Computed values

Calculations on Nd4MnOSe6 in P63mc with DFT (r2SCAN) yield an average second-order on-site IFC of Nd atoms of 121 N/m, an average second-order on-site IFC of Mn atoms of 57 N/m, an average second-order on-site IFC of O atoms of 135 N/m and an average second-order on-site IFC of Se atoms of 90 N/m.
With r2SCAN+rVV10, we obtain for (NH4)2SrFe(CN)6·2H2O in C2/c, no. 15 an average frequency weighted by the Sr partial VDOS of 128 cm-1, an average frequency weighted by the Fe partial VDOS of 355 cm-1, an average frequency weighted by the C partial VDOS of 740 cm-1, an average frequency weighted by the O partial VDOS of 340 cm-1, an average frequency weighted by the N partial VDOS of 542 cm-1 and an average frequency weighted by the H partial VDOS of 1691 cm-1.